We ran transition-state theory on r²SCAN+rVV10 (no better than guessing on published processes) on the initial uptake of bis(ethylcyclopentadienyl)ruthenium after the inhibitor bis(dimethylamino)dimethylsilane (100 Pa; a full layer wherever it stays) on bare Ru(0001) vs. hydroxylated m-ZrO2(-111), σ(μ-OH) = 4.5 nm⁻² (precursor pressure at the surface 10 Pa) (remark: this method missed its lab check on sticking probabilities; first steps on ideal surfaces, not a film's selectivity; this approach missed its lab check on selectivity; uptake on Ru(0001) is rough; uptake on ZrO2 may be too low) and found that its log10(R_Ru(0001)/R_ZrO2) for uptake at 150 °C is 62.5 and its log10(R_Ru(0001)/R_ZrO2) for uptake at 250 °C is 50.6.